Simulation summary

Compound, Space group, System, Theory, Remark, Result
Y3TaCo8, "R3m, rhombohedral", -, PBEsol, -, mass density 9.137 g/cm^3; avg. NN distance r_NN 2.553 Å; a 4.909 Å; cell parameter along the c axis 24.01 Å; avg. NN distance at the Ta site (16 neighbors) 2.876 Å
Mn3Si4, I4/mmm, spins alternating (100) planes, PBEsol, -, mass density 6.059 g/cm^3; avg. NN distance r_NN 2.362 Å
CrPt2In, P4/mmm, -, r²SCAN, -, mass density 14.22 g/cm^3; avg. NN distance r_NN 2.813 Å; a 4.123 Å; cell parameter along the c axis 3.828 Å; avg. NN distance at the In site (12 neighbors) 2.847 Å
Hg5SnSe5Te, Pmm2, -, r²SCAN, -, mass density 7.120 g/cm^3; avg. NN distance r_NN 2.719 Å; a 4.428 Å; b-axis length 4.486 Å; cell parameter along the c axis 19.31 Å; avg. NN distance at the Sn site (4 neighbors) 2.986 Å
Ag2CaGe, "Fm-3m, cubic", -, r²SCAN, -, mass density 6.886 g/cm^3; avg. NN distance r_NN 2.952 Å; a 6.817 Å; avg. NN distance at the Ag site (8 neighbors) 2.952 Å
Ga5N2Sb3, R3m, -, r²SCAN, -, mass density 5.736 g/cm^3; avg. NN distance r_NN 2.267 Å; a 3.911 Å; cell parameter along the c axis 48.63 Å; avg. NN distance at the Sb site (4 neighbors) 2.569 Å
ScMn3Cu12, "P4/mmm, tetragonal", -, PBEsol, not the ground state, mass density 8.066 g/cm^3; avg. NN distance r_NN 2.572 Å; a 3.688 Å; cell parameter along the c axis 14.72 Å; avg. NN distance at the Cu site (12 neighbors) 2.606 Å
KAuSe, "P4/nmm, tetragonal", -, r²SCAN, -, mass density 6.738 g/cm^3; avg. NN distance r_NN 2.967 Å; a 4.485 Å; cell parameter along the c axis 7.719 Å; avg. NN distance at the Au site (4 neighbors) 2.805 Å